First-principles data

Q: What does r²SCAN give for AuTlCl₄ in P-1?
A: The electronic permittivity is 4.45.

Q: What does r²SCAN give for AgLiBr₂ in Pmn2₁?
A: The energy of formation is -1.08 eV per atom.

Q: What does HSE06 give for CuCl in I41/amd?
A: The computed least direct gap is 3.00 eV.
Measurements on CuCl (F-43m) find a band gap of 3.4 eV.

Task: estimate the r²SCAN result for BeCu₂Cl₄ in I-42m.
Answer: electronic permittivity 3.48, lowest optical vibration 60 cm⁻¹, highest vibration at Γ, with the longitudinal shift 567 cm⁻¹ and frequency of Cu in step with its own copies 109 cm⁻¹

Task: estimate the a calculation of effective masses (r2SCAN on HSE06's structure, without spin-orbit coupling) result for GaAlO3 in R-3c.
Answer: mean hole mass 1.31 mₑ, density-of-states mass of the electrons 0.30 mₑ, electron mass in the lightest direction 0.29 mₑ, electron mass in the heaviest direction 0.32 mₑ, electrons' distance to the next band at their edge 4.52 eV and density-of-states mass of the holes 3.54 mₑ

Task: estimate the r²SCAN result for LaB₂O₄Cl in P-1.
Answer: net moment 0.00 μB per atom

Task: estimate the r²SCAN result for NaHSe in P6₃mc.
Answer: density 1.91 g/cm³, energy above competing phases 90 meV/atom and cohesive energy 2.60 eV/atom

Q: What does r²SCAN give for Ruddlesden–Popper TiYNaO₄ in P-42₁m?
A: The density is 4.25 g/cm³, the energy above competing phases is 16 meV/atom and the cohesive energy is 6.30 eV/atom.

Q: What does r2SCAN+rVV10 with independent particles and HSE06's gap, at 589 nm give for ICl3 in P-1?
A: The birefringence at 589 nm, if that lies below the direct gap is 1.012 and the refractive index at 589 nm, if that lies below the direct gap is 2.37.

Task: estimate the HSE06 result for ScCd₂SbO₆ in R-3.
Answer: volume 12.1 Å³ per atom

Task: estimate the r²SCAN result for Al₅Zr₈Sc₇ in P4/m.
Answer: density 4.63 g/cm³, energy above competing phases 37 meV/atom, cohesive energy 4.85 eV/atom and states at Fermi level 1.02 per eV per atom

Task: estimate the PBEsol, for the best-conducting or the mean polarisation result for Ir₂LuB₂ in I4/mmm (wavelength: 633, thickness: 10) (remark: above a zero of ε1 at 2.86 eV that is too damped to count).
Answer: energy of the lowest plasmon for the best-conducting or the mean polarisation 17.61 eV

Task: estimate the G₀W₀@r2SCAN result for NaLiBe2F6 in C2/c (gap: G0W0, wavelength: 157, thickness: 500).
Answer: computed band gap by G0W0 to which the spectrum is moved 13.38 eV

Task: estimate the r²SCAN result for Mo₃LiSe₃ in P6₃/m.
Answer: volume 22.3 Å³ per atom

Q: What does HSE06+D3 give for BaK₂Ge₂Te₂O₁₂ in P-3?
A: The computed band gap is 5.16 eV.

Task: estimate the r²SCAN result for AlGaZnZr in Pmmm.
Answer: net moment 0.00 μB per atom

Task: estimate the r²SCAN result for CuLu₂Si₃ in Imm2.
Answer: volume 17.6 Å³ per atom

Q: What does r2SCAN+D4 give for MoONCl in P2₁/m?
A: The density is 3.63 g/cm³.

Task: estimate the r2SCAN, from the optical spectrum result for WTaTe₄ in P-6m2.
Answer: plasma energy of the free electrons 1.74 eV

Q: What does r²SCAN give for AlNaSeS in C2/c?
A: The net moment is 0.00 μB per atom.

Q: What does r²SCAN give for NaZnAs in P63/mmc?
A: The net moment is 0.00 μB per atom.

Task: estimate the r2SCAN+rVV10 result for Ca₂Tl₄Cs₃Cl₁₁ in Imm2.
Answer: volume 33.3 Å³ per atom

Q: What does r²SCAN give for AlLi₂Ge in F-43m?
A: The net moment is 0.00 μB per atom.

Task: estimate the r2SCAN+rVV10 result for HfLiS₂ in P-3m1.
Answer: volume 17.1 Å³ per atom

Q: What does r²SCAN give for TaLiS₃ in R3c?
A: The mean mass of the heavier carrier is 0.84 mₑ.

Task: estimate the r2SCAN+rVV10 result for Bi₃Rh₄Li₂ in P6₃/mcm.
Answer: energy of formation -0.19 eV per atom

Task: estimate the r2SCAN+rVV10 with independent particles and HSE06's gap result for TaCaNaS₄ in Pnma.
Answer: electronic permittivity by independent particles 4.70, Abbe number 13.3, spread of the onset of absorption between polarisations 0.05 eV and absorption coefficient at 589 nm 0.00 per μm

Task: estimate the r2SCAN+U result for UCaF₆ in Amm2.
Answer: density 6.49 g/cm³

Q: What does r²SCAN give for LaNi in Cmcm?
A: The energy of formation is -0.26 eV per atom.
Measurements on it find a formation enthalpy of -49.6 kJ/mol (298 K, high temperature calorimetry).

Task: estimate the r2SCAN+rVV10 result for Ti₂CF₂ MXene.
Answer: density 4.36 g/cm³, energy above competing phases -31 meV/atom, cohesive energy 6.30 eV/atom and states at Fermi level 0.39 per eV per atom

Q: What does r2SCAN, fully quasi-harmonic give for bromellite (BeO)?
A: The mean linear thermal expansion at 300 K in the full quasi-harmonic approximation by r2SCAN is 4.8 10⁻⁶/K.
Experiment gives BeO (P63mc) a linear thermal expansion coefficient of 7.5 10⁻⁶/K (wurtzite, ceramic).

Task: estimate the r2SCAN+rVV10 result for ScMgAgI₆ in R3.
Answer: energy of formation -1.09 eV per atom